DFT results

r2SCAN+rVV10 predicts that a (010) slab of PbUO$_4$ (lead uranium oxide) in Pbcm (against: TiO2) has an ionization potential (semilocal DFT) of 5.42 eV and an electron affinity (semilocal DFT) of 3.80 eV.

r2SCAN+rVV10 gives a (010) slab of wurtzite-stannite Cu$_2$CdGeS$_4$ in Pmn2$_1$ an ionization potential (semilocal DFT) of 5.21 eV and an electron affinity (semilocal DFT) of 4.38 eV.

r2SCAN+rVV10 predicts that a (210) slab of zinc-blende GeSi in F$\bar{4}$3m (atoms: as cut, against: water) has an ionization potential (semilocal DFT) of 5.33 eV, an electron affinity (semilocal DFT) of 4.61 eV, a driving force for photocatalytic hydrogen evolution at pH 7 (semilocal DFT) of -0.58 eV, a semilocal DFT driving force for water oxidation at pH 7 of 0.08 eV and a limiting driving force for water splitting at pH 7 (semilocal DFT) of -0.58 eV.

r2SCAN+rVV10 gives a (100) slab of MgHg$_2$Cd$_2$Te$_5$ (magnesium mercury cadmium telluride) in I$\bar{4}$m2 an ionization potential (semilocal DFT) of 5.34 eV and an electron affinity (semilocal DFT) of 4.68 eV.

DFT-r2SCAN predicts that a (310) slab of Y$_2$ZrO$_5$ (yttrium zirconium oxide) in C2/c has an ionization potential (semilocal DFT) of 6.61 eV and an electron affinity (semilocal DFT) of 2.74 eV.

r2SCAN+rVV10 gives the (10-10) surface of Ba6PtTi5O18 in P3m1 (atoms: as cut) an ionization potential (semilocal DFT) of 4.23 eV and an electron affinity (semilocal DFT) of 1.96 eV.

r2SCAN+rVV10 gives a (001) slab of Sr$_2$MgTi$_3$O$_9$ (strontium magnesium titanium oxide) in P4/mmm (atoms: as cut, against: GaAs) an ionization potential (semilocal DFT) of 4.68 eV and an electron affinity (semilocal DFT) of 2.38 eV.

r2SCAN+rVV10 gives a (101) slab of Na$_5$YO$_4$ (sodium yttrium oxide) in Pmmn an ionization potential (semilocal DFT) of 3.83 eV and an electron affinity (semilocal DFT) of 0.94 eV.

r2SCAN+rVV10 gives a (100) slab of GaSiO$_3$ in C2/c an ionization potential (semilocal DFT) of 5.62 eV and an electron affinity (semilocal DFT) of 2.12 eV.

DFT-r2SCAN predicts that a (102) slab of Cu$_2$BeGeTe$_4$ in I$\bar{4}$ (remark: from the mean of two faces 0.5 eV apart) has an ionization potential (semilocal DFT) of 4.99 eV and an electron affinity (semilocal DFT) of 4.71 eV.

r2SCAN+rVV10 gives a (010) slab of Pr(CN$_2$)F in Cmcm (atoms: as cut) (remark: 4f levels left out) an ionization potential (semilocal DFT) of 7.77 eV and an electron affinity (semilocal DFT) of 4.58 eV.

DFT-r2SCAN predicts that a (110) slab of B3 BeS (atoms: as cut) has an ionization potential (semilocal DFT) of 5.79 eV and an electron affinity (semilocal DFT) of 2.19 eV.

r2SCAN+rVV10 predicts that a (100) slab of Mg$_4$Te$_3$Se in P$\bar{4}$m2 (atoms: as cut) has an ionization potential (semilocal DFT) of 5.23 eV and an electron affinity (semilocal DFT) of 2.39 eV.

r2SCAN+rVV10 gives a (0001) slab of Ba$_5$Nb$_3$O$_{12}$F in P6$_3$/m (atoms: as cut) an ionization potential (semilocal DFT) of 5.42 eV and an electron affinity (semilocal DFT) of 0.38 eV.

r2SCAN+rVV10 predicts that a (001) slab of Ag$_2$ZnSiTe$_4$ in I$\bar{4}$2m has an ionization potential (semilocal DFT) of 4.48 eV and an electron affinity (semilocal DFT) of 3.86 eV.

r2SCAN+rVV10 predicts that a (100) slab of NaSbF$_6$ in Fm$\bar{3}$m (atoms: as cut) has an ionization potential (semilocal DFT) of 10.61 eV and an electron affinity (semilocal DFT) of 4.36 eV.

r2SCAN+rVV10 gives a (10$\bar{1}$0) slab of Li$_3$ScO$_3$ (lithium scandium oxide) in R$\bar{3}$ (remark: about 1.6 eV more on a face of like energy) an ionization potential (semilocal DFT) of 4.54 eV and an electron affinity (semilocal DFT) of -0.69 eV.

r2SCAN+rVV10 predicts that a (110) slab of Nb$_2$MoO$_6$ (niobium molybdenum oxide) in P4$_2$/mnm (against: Si) has an ionization potential (semilocal DFT) of 4.76 eV and an electron affinity (semilocal DFT) of 4.64 eV.

r2SCAN+rVV10 predicts that a (21$\bar{3}$4) slab of Ba$_3$MoO$_6$ (barium molybdenum oxide) in R$\bar{3}$ (against: CdTe) has an ionization potential (semilocal DFT) of 4.38 eV and an electron affinity (semilocal DFT) of 1.61 eV.

r2SCAN+rVV10 gives a (100) slab of cation-ordered orthorhombic ZnTiN$_2$ (against: water) an ionization potential (semilocal DFT) of 4.83 eV and an electron affinity (semilocal DFT) of 2.15 eV.

DFT-r2SCAN gives a (10$\bar{1}$2) slab of corundum-type Mg$_4$Ta$_2$O$_9$ in P$\bar{3}$c1 an ionization potential (semilocal DFT) of 7.48 eV and an electron affinity (semilocal DFT) of 2.57 eV.

r2SCAN+rVV10 predicts that a (100) slab of Bi$_4$TeS$_5$ in P2$_1$/m has an ionization potential (semilocal DFT) of 5.31 eV and an electron affinity (semilocal DFT) of 4.27 eV.

r2SCAN+rVV10 gives a (11$\bar{2}$0) slab of BiScTeO$_6$ in P$\bar{3}$1c (against: Si) an ionization potential (semilocal DFT) of 6.78 eV and an electron affinity (semilocal DFT) of 4.15 eV.

r2SCAN+rVV10 gives the (11-2) surface of Ag2CdGeSe3S in Cm an ionization potential (semilocal DFT) of 5.49 eV and an electron affinity (semilocal DFT) of 4.98 eV.

r2SCAN+rVV10 gives a (0001) slab of LiBC in P6$_3$/mmc (atoms: as cut) an ionization potential (semilocal DFT) of 2.79 eV and an electron affinity (semilocal DFT) of 1.72 eV.

r2SCAN+rVV10 gives a (110) slab of CuGaTeS in I2$_1$2$_1$2$_1$ an ionization potential (semilocal DFT) of 5.03 eV and an electron affinity (semilocal DFT) of 4.34 eV.

r2SCAN+rVV10 gives the (110) surface of Sc2Ti2O7 in Fd-3m (against: CdTe) (remark: a learned potential puts a cut that couldn't be used 0.70 J/m² lower; the crystal distorts in a learned potential) an ionization potential (semilocal DFT) of 5.34 eV and an electron affinity (semilocal DFT) of 2.56 eV.

r2SCAN+rVV10 gives orthorhombic NdNb2O6F(110) in Imma (atoms: as cut) (remark: 4f levels left out) an ionization potential (semilocal DFT) of 8.45 eV and an electron affinity (semilocal DFT) of 5.48 eV.

r2SCAN+rVV10 predicts that a (001) slab of SrCaTbBiO$_6$ in P2$_1$ (against: InP) (remark: from the mean of two faces 0.5 eV apart; about 0.7 eV more on a face of like energy; 4f levels left out) has an ionization potential (semilocal DFT) of 5.75 eV and an electron affinity (semilocal DFT) of 2.99 eV.

r2SCAN+rVV10 predicts that a (100) slab of GaSbO$_4$ in Cmmm has an ionization potential (semilocal DFT) of 8.38 eV and an electron affinity (semilocal DFT) of 6.47 eV.

r2SCAN+rVV10 gives the (11-20) surface of BiHgO3 in R3 an ionization potential (semilocal DFT) of 5.97 eV and an electron affinity (semilocal DFT) of 4.95 eV.

r2SCAN+rVV10 predicts that a (10$\bar{1}$0) slab of B4 MgS has an ionization potential (semilocal DFT) of 6.80 eV and an electron affinity (semilocal DFT) of 2.66 eV.